monoclinic hafnium dioxide [P21/c], (V_O + V_O) complex, on the O site with 4 Hf neighbours at a mean 2.20 Å and the O site with 4 Hf neighbours at a mean 2.20 Å, net spin 1 μB at charge -1 and 0 μB at charge -2 by DD-r2SCAN (remark: the spin is unsure; a lower electronic state was found; such values missed their lab check) -> classical (Franck-Condon) emission energy for radiative electron capture at charge -1 0.10 eV, E_opt (vertical), electron photoionization to the conduction band from charge -2 1.37 eV
Mn monomer at an A step (square microfacet) on Au(111) by transition-state theory on PBEsol with r2SCAN+rVV10's prefactor (remark: the same calculation in r2SCAN+rVV10 missed its lab check on barriers) -> rate constant k(25 °C) per path for hops along the step's lower edge 900 s⁻¹, rate constant k(100 °C) per path for hops along the step's lower edge 79000 s⁻¹, rate constant k(250 °C) per path for hops along the step's lower edge 1.3e+07 s⁻¹, rate constant k(400 °C) per path for hops along the step's lower edge 2.2e+08 s⁻¹
β-trisilicon tetranitride [P63/m], (B_Si + Si_N) complex, on the N site with 3 Si neighbours at a mean 1.73 Å, net spin 1 μB at charge -1 and 0 μB at charge -2, in a metastable form at charge -2 by HSE06 + one-dimensional multiphonon theory (remark: one charge is never the lowest (negative U); the same atoms are lower as another defect; such values missed their lab check badly, and real capture can be far faster) -> direct MPE electron capture cross section at 300 K (initial charge -1) 7.7e-20 cm², direct MPE electron capture cross section at 150 K (initial charge -1) 1.2e-20 cm², direct MPE electron capture cross section at 450 K (initial charge -1) 1.7e-19 cm², direct multiphonon rate coefficient for electron capture at T = 300 K into the defect with initial charge q = -1 1.1e-12 cm³/s, activation energy of the electron capture cross-section near 300 K, charge state -1 0.06 eV
SiI2CH3 on a tetragonal MoSi2(110) surface terminated by both Mo and Si atoms by RPBE//rev-vdW-DF2 (remark: the same calculation in rev-vdW-DF2 missed its lab check) -> ΔE_form (ref. CH4(g), SiH4(g), HI(g), H2(g)) -2.21 eV
Cs adatom on suspended single-layer 1H-MoS2 with a single Re_Mo substitution, at the transition state for passing through by r2SCAN+rVV10 -> perpendicular distance from the mid-plane of the sheet 0.00 Å, Bader charge of Cs 0.61 e, local magnetic moment on the Cs atom from Hirshfeld partitioning 0.09 Bohr magnetons, net magnetic moment (spin) 2 Bohr magnetons, d_min(Cs–Re) 2.46 Å, d_min(Cs–S) 2.73 Å
hexagonal La2O3 [P-3m1], Zr on La's site next to a vacancy of O, charge +2, spin 1/2, on the O site with 4 La at a mean 2.39 Å, about C3v symmetry, nucleus: O with 6 La at 2.63 to 2.80 Å, 2.63 Å from the atom with the most spin, mean of 3 alike by PBEsol on HSE06 geometries -> a_iso(¹⁷O) -2.84 MHz, axial component of the ¹⁷O hyperfine tensor, (A∥ − A_iso)/2 -0.91 MHz, C_Q(¹⁷O) 0.45 MHz, spin density integrated over the atom's Voronoi cell 0.032 electrons
decomposition of surface-bound SiHCl3 to surface-bound SiCl3 and H on Si-terminated MnP-type RhSi(011) (b < a < c) bearing a Rh precoverage of 20.2 per nm², 1.58 nm² cell by harmonic transition-state theory on optB88-vdW//rev-vdW-DF2 (remark: the same calculation in rev-vdW-DF2 missed its lab check on clean surfaces' barriers; the path may rise further; only an estimate, as no saddle converged; may be too fast, as any rise to the separated fragments isn't counted; further bonds break past the saddle) -> log10 of the reactive uptake coefficient per gas-surface collision at T = 300 °C 0.0
gaseous SnH2Cl, name: chlorodihydridotin by binary-encounter-Bethe (BEB) theory on G0W0 levels//ωB97X-D3(BJ) (remark: this method missed its lab check) -> total electron-impact ionization cross section at the peak 8.79 Å²
adlayer of CH3O on Al-terminated D023-ZrAl3(110), 1.47 nm² cell by rev-vdW-DF2 (remark: not checked against measurements; the surface itself rearranges; may be far too high, as forms that rebuild the surface were set aside) -> average formation energy ΔE_form per adsorbed species at 11.6 adsorbates/nm², with gaseous CH4, H2O and H2 as references -0.06 eV, average formation energy ΔE_form per adsorbed species at 12.9 adsorbates/nm², with gaseous CH4, H2O and H2 as references 0.13 eV
amorphous In-Ga-Zn oxide (In:Ga:Zn = 2:3:1), O atom (bonded to 2 In and 1 Ga at 1.84 to 2.19 Å), defect-free, quenched sample 7 by HSE06 on r2SCAN geometries (remark: such values missed their lab check; a learned potential made the glass) -> ¹⁷O quadrupole coupling constant (C_Q) 5.57 MHz
bare Si(001)-2×1, band of the wag of SiH2 bonded to C and Si (mixed with the umbrella of SiH3 bonded to Si; one mode per cell) at the reacting site after the step Si2H6(g) → Si2H5* + H* (at the two atoms of one dimer (bare Si and bare C)), 2.4 nm² cell by r2SCAN+rVV10 (remark: the product may have lower forms) -> harmonic normal-mode frequency 744 cm^-1
(10-14) surface of CoCl2 with one extra CoCl2 unit, reaction Co(CO)* + CO(g) → Co(CO)2* at the added Co atom (originally bonded to 4 Cl), 1.49 nm² cell by HSE06-D3(BJ)//r2SCAN+rVV10 (remark: not checked against measurements) -> reaction energy of the ligand's uptake -0.45 eV